* WMoS<sub>4</sub> (P-6m2): rev-vdW-DF2 volume 17.9 Å³ per atom